## Ba3SrMg4 in P4/mmm, +3% [001] uniaxial strain, lateral dimensions fixed
LDA results
electronic density of states near the Fermi level (within about 0.2 eV): 0.769 states/eV per atom
uniaxial tensile stress (negative in compression): 0.886 GPa

## FeZnPb2O6 in R3, uniaxial [0001] strain of +1.5%
SOGGA results
electronic density of states near the Fermi level (within about 0.2 eV): 0.247 states/eV per atom
spin polarisation near the Fermi level: -33.11 %
maximum site-projected spin moment: 3.696 μB

## Ag2UF8 in I4/mmm
LAK results
remark: doubtful
hole effective mass (harmonic mean over directions): 8.594 m0

## Mg3Lu4Al in P4/mmm
r²SCAN results
electronic density of states near the Fermi level (within about 0.2 eV): 0.718 states/eV per atom